[DFT (PBE)] K2NiF4-type Ba2RuO4, -1% uniaxial strain along [100]: volume = 16 Å^3/atom